La on Zr's site next to interstitial H in ZrSiO4 [I41/amd] (charge -1, spin 1/2, about C1 symmetry, nucleus: Zr with 8 O at 2.15 to 2.36 Å, with the most spin) was studied in PBEsol on HSE06 geometries (remark: hardly checked against measurements for such a metal; this charge is never the stable one; the orbital term is left out, and may be large; the isotropic part lacks core polarization), where its axial ⁹¹Zr hyperfine coupling b (A∥ = a + 2b) equals 20.2 MHz. Within r²SCAN, a Ga atom (bonded to 4 O; 3.62 Å from the defect) at an O vacancy holding one H (charge -1; as H on metal; the missing O was bonded to 1 In, 1 Ga and 1 Zn; nearest metals Ga at 1.8 Å, Zn at 1.9 Å, Zn at 2.5 Å, In at 2.7 Å and Ga at 3.6 Å) in In-Ga-Zn oxide (amorphous, 2:1:2 metal atomic ratio) (remark: such values missed their lab check; a learned potential made the glass; it may ionize in a larger cell; metals trap two of the electrons, and in HSE06 such forms are almost never as stable as charge +1) is found to have a quadrupole coupling C_Q of ⁷¹Ga of 17.2 MHz and a field-gradient asymmetry η of 0.50. A surface Ge atom (bonded to 3 Ge, and to Cl of the adsorbate; 0.5 Å below the adsorbate-free surface's top heavy atom) beside the adsorbed product of the step SiCl3* → SiCl2* + Cl* (earlier: Si2Cl6 dissociates at its bond to SiCl3; SiCl3 = trichlorosilyl) on clean Ge(100)-p(2×2) with buckled dimers (coverage = 0.78/nm2) was studied in r²SCAN on r²SCAN+rVV10 geometries (remark: the product may have lower forms), where its Bader charge of Ge (ground state) equals 0.45 e and its Bader charge of Ge (with the core hole, counting its charge) equals 0.19 e. Within r²SCAN+rVV10, the band of the C-C stretch of CH bonded to two C and Ru (mixed with the bend of CH bonded to two C and Ru; the 4th highest in wavenumber of 4 such; one mode per cell) at the reacting site after the step Ru(EtCp)2 → C14H17Ru* + H* (Ru(EtCp)2 dissociates at a C-H bond of an ethyl's CH3) on Ir(111) + 1/4 ML O (fcc hollows, 2×2) (computational cell 1.0 nm² in area) (remark: not checked against measurements; the product may have lower forms) is found to have an infrared intensity (per cell, field normal to the surface) of 0.9 km/mol. Within r²SCAN, Cu substituting for Si at the (211) twin boundary in C11b WSi2 (solute swapped for a Si atom 3.4 Å from the plane of the boundary, one per 0.85 nm² of boundary area) (remark: not checked against measurements) is found to have a segregation energy from a substitutional site in bulk WSi2 (negative if bound) of 0.30 eV. The band of the skeletal bend at B bonded to two F and two Rh (mixed with the antisymmetric Rh-B stretch of B bonded to two F and two Rh; the lower in wavenumber of 2 such; one mode per cell) at the reacting site before the step F* + BF2* → BF3 (earlier: BF3 dissociates at its bond to F) on uncovered (111) face of rhodium (computational cell 1.0 nm² in area) was studied in PBEsol (remark: not checked against measurements), where its infrared intensity (per cell, field normal to the surface) equals 0.4 km/mol. Within ωB97M-V//ωB97X-D3(BJ), gaseous NbF5(NMe3) (name: pentafluoro(trimethylamine)niobium) (remark: not checked against measurements) is found to have a vertical ionization energy of 11.15 eV, an adiabatic ionization energy (the cation is in loosely held pieces) of 8.75 eV, a vertical electron affinity of 0.70 eV, an adiabatic electron affinity of 1.48 eV and an anion vertical detachment energy of 2.12 eV. wurtzite AlN with B on 4.17% of the cation sites and Gd on 4.17% of the cation sites (stress-free, one quasi-random Al44B2Gd2N48 cell, lowest unconstrained path found for polarization reversal in 48 formula units) was studied in HSE06 on r²SCAN+rVV10 geometries (remark: 4f levels left out), where its calculated band gap (at the transition state) equals 4.76 eV. Within HSE06 + one-dimensional multiphonon theory, N on the O site in anatase titania [I41/amd] (net magnetization 2 μB (q = +3), 1 μB (q = +2), metastable geometry for q = +3) (remark: one charge is never the lowest (negative U); one vibration describes it poorly; the host also self-traps holes; such values missed their lab check badly, and real capture can be far faster) is found to have a direct multiphonon capture cross-section at 300 K (hole capture at charge +2) of 3.2e-17 cm², a direct multiphonon capture cross-section at 150 K (hole capture at charge +2) of 1.2e-17 cm², a direct multiphonon capture cross-section at 450 K (hole capture at charge +2) of 4.7e-17 cm², a direct multiphonon capture coefficient at 300 K (hole capture at charge +2) of 3.1e-10 cm³/s and an activation energy of the capture cross-section near 300 K (hole capture at charge +2) of 0.03 eV. The reaction O-WF4(OH)* + H2O → O-WF3(OH)2* + HF (co-reactant's ligand exchange; following O-H* + WF6 → O-WF5* + HF and then O-WF5* + H2O → O-WF4(OH)* + HF; the grafted W is bonded to one O of the surface) on (101)-oriented alpha-cristobalite SiO2 with a silanol number of 4.9 OH/nm2 (all single silanols) (simulation box cross-sectional area: 1.63 nm2) was studied in transition-state theory on HSE06-D3(BJ)//r²SCAN+rVV10 (remark: r2SCAN+rVV10 missed its lab check on barriers), where its log10 of the rate of crossing the barrier in s⁻¹ (from the gas at 1 Torr, per free site, 100 °C) equals -6.4, its log10 of the rate of crossing the barrier in s⁻¹ (from the gas at 1 Torr, per free site, 200 °C) equals -4.8, its log10 of the rate of crossing the barrier in s⁻¹ (from the gas at 1 Torr, per free site, 300 °C) equals -3.7, its log10 of the rate of crossing the barrier in s⁻¹ (from the gas at 1 Torr, per free site, 400 °C) equals -2.9, its log10 of the rate constant of crossing the barrier in s⁻¹ (from the adsorbed state, 100 °C) equals -5.4 and its log10 of the rate constant of crossing the barrier in s⁻¹ (from the adsorbed state, 200 °C) equals -1.6. Within r²SCAN on HSE06 geometries, Ni on the Zr site in monoclinic zirconium dioxide (charge +2, spin 1, about C1 symmetry, nucleus: O with 1 Ni at 1.86 Å and 2 Zr at 2.11 to 2.17 Å, 2.59 Å from the atom with the most spin) (remark: a lower, rearranged state exists; in a test radical the isotropic part was over 25% off the all-electron value) is found to have an isotropic ¹⁷O hyperfine coupling a of -3.86 MHz and an axial ¹⁷O hyperfine coupling b (A∥ = a + 2b) of -3.92 MHz. Within PBEsol, random substitution of copper by sulfur in Cu (copper) [Fm-3m] (defect-to-lattice-site ratio 2.9:100) is found to have a density of states at the Fermi level of 0.30 states/(eV atom). Within r²SCAN, BAs (boron arsenide) [F-43m] (under [210] uniaxial tensile stress) is found to have a volume change (at 1% tensile strain) of 0.7 %, a volume change (at 2.5% tensile strain) of 1.8 %, a volume change (at 5% tensile strain) of 3.6 %, a volume change (at 7.5% tensile strain) of 5.5 %, a volume change (at 10% tensile strain) of 7.3 % and a volume change (at 12.5% tensile strain) of 9.3 %. Within r²SCAN, Be on the Ga site in CuAu-I ordered In0.5Ga0.5As [P-4m2] (alternate (001) planes of In and Ga, unlike the mostly random real alloy, charge -1, D2d-symmetric) is found to have a mean distance from Be to 4 As neighbours (for the defect's Be, 64-site cell, one k-point) of 2.328 Å and a net spin moment of 0 μB. An O atom (neighbours Ga at 1.83 Å (which has 4 O), Ga at 1.83 Å (4 O), Zn at 1.92 Å (4 O)) in amorphous In-Ga-Zn oxide (In:Ga:Zn = 1:3:2) (defect-free, quenched sample 8, 1 eV broadening, energy scale calibrated to ZnO's measured peak) was studied in r²SCAN with a full core hole (remark: not checked against measurements; a learned potential made the glass), where its peak cross-section of the O K-edge absorption (1st of 2 peaks) equals 1.42 Mb and its peak cross-section of the O K-edge absorption (2nd of 2 peaks) equals 0.38 Mb. A vacancy of In next to interstitial H in InGaZnO4 [P2/m] (with its cations ordered, on the In site with 6 O neighbours at a mean 2.19 Å, net spin 1 μB at charge +1 and 0 μB at charge 0) was studied in HSE06 (remark: one charge is never the lowest (negative U); such values missed their lab check), where its relaxation energy (charge +1, from the geometry of charge 0) equals 1.42 eV, its Huang Rhys factor (charge +1, from the geometry of charge 0) equals 43, its effective phonon energy (charge +1, along the +1/0 configuration coordinate) equals 29 meV, its relaxation energy (charge 0, from the geometry of charge +1) equals 1.54 eV, its Huang Rhys factor (charge 0, from the geometry of charge +1) equals 45 and its effective phonon energy (charge 0, along the +1/0 configuration coordinate) equals 31 meV. WOF4 + Al(CH3)2Cl → WOClF3 + Al(CH3)2F (gas-phase ligand exchange) was studied in ωB97X-D3(BJ), where its W-Cl distance (new bond in the first product) equals 2.27 Å, its W-Cl Mayer bond order (new bond in the first product) equals 1.13, its Hirshfeld charge on the W in the first product equals 0.92 e, its Al-F distance (new bond in the second product) equals 1.67 Å, its Al-F Mayer bond order (new bond in the second product) equals 1.06 and its Hirshfeld charge on the Al in the second product equals 0.65 e. CH3CH(CH3)CH3* → CH3CH(CH2)CH3* + H* over the clean Al-terminated D023-ZrAl3(110) surface was studied in harmonic transition-state theory on RPBE//rev-vdW-DF2 (remark: the reactant is unbound in this method, so this means little), where its log10 of the forward rate constant in s⁻¹ (200 °C) equals -3.1, its log10 of the forward rate constant in s⁻¹ (300 °C) equals -0.5 and its log10 of the forward rate constant in s⁻¹ (400 °C) equals 1.3. Within DD-PBE0 on HSE06 geometries, In on Ga's site next to a vacancy of N in wurtzite GaN [P63mc] (charge 0, spin 1/2, about Cs symmetry, nucleus: N with 4 Ga at 1.93 to 1.96 Å, 3.85 Å from the atom with the most spin, mean of 2 alike) is found to have an isotropic ¹⁴N hyperfine coupling a of 12.5 MHz, an axial ¹⁴N hyperfine coupling b (A∥ = a + 2b) of 0.95 MHz, a quadrupole coupling eQVzz/h of ¹⁴N of 0.41 MHz and a net spin on the atom (in its Voronoi cell) of 0.022 electrons. Within HSE06, K_ads on free-standing monolayer penta-PdSe2 (remark: such sites, shapes and spins missed their lab check) is found to have a net spin moment (charge +1) of 0.0 μB, a distance from the K atom to its nearest neighbour, Se (charge +1) of 3.34 Å, a height of the K atom above the sheet's outer atomic plane (charge +1) of 2.08 Å, a Bader charge of the K atom (charge +1) of 0.90 e, a net spin moment (charge 0) of 1 μB and a distance from the K atom to its nearest neighbour, Se (charge 0) of 3.17 Å. Within RPBE on rescaled rev-vdW-DF2 geometries, fluorine interstitial in the subsurface region of Mo(100) (8 F adatoms per cell (10.1 nm⁻²), the most weakly bound one moved to its preferred subsurface site no deeper than 2.15 Å while the rest remain adsorbed) (remark: the same calculation in rev-vdW-DF2 missed its lab check on pure metals) is found to have an energy relative to F on the surface of 4.31 eV. Ge-Ge scission by OH⁻(aq) (Ge model cluster: Ge(GeH3)(OH)2-GeH3) (+1 explicit H2O, [etchant] = 1 M, associative route) was studied in ωB97M-V/SMD//B3LYP-D4 (remark: this method missed its lab check; with so few waters the separated reactants lie too high, so the etchant seems too reactive), where its Gibbs energy of the product complex relative to the separated reactants (25 °C) equals -13.7 kJ/mol. Interstitial F in B-Nb2O5 [C2/c] was studied in r²SCAN (remark: the spin is unsure; a lower state may be missing; the guest may have taken a host atom's site), where its local moment on the F atom (charge +2, in its PAW sphere) equals 0.00 μB. AlN:Ge (P6_3mc, N_Ge = 6.7×10²⁰ cm⁻³, substitutional on 1.39% of the Al sublattice) (neutral dopants in a periodic supercell, undoped r2SCAN lattice parameters) was studied in r²SCAN (remark: not checked against measurements), where its mean linear lattice strain if the cell were freed equals 0.139 %, its lattice strain along c if the cell were freed equals 0.267 %, its lattice strain perpendicular to c if the cell were freed equals 0.076 %, its linear lattice strain per dopant density equals 2.09 Å³ and its calculated change in the band gap from the dopants' lattice strain alone equals -0.028 eV.